Calculated properties

| formula | case | method | remark | C 1s core-level shift (CLS) referenced to C coordinated by 3 H and Al in the free Al(CH3)2(OiPr) molecule [eV] |
|---|---|---|---|---|
| amorphous SiO2 with 4.1 OH per nm² | C atom (in C4H10AlO; bonded to 3 H and Al) of reacted AlMe2(OiPr) (split into C4H10AlO (on O) and CH3 (on Si)), coverage 0.69 per nm² | PBEsol ΔSCF on r2SCAN+rVV10 geometries | not checked against measurements; one small patch, and a learned potential made the glass; the surface is metastable, as it has a lower form; other products may be lower | 0.02 |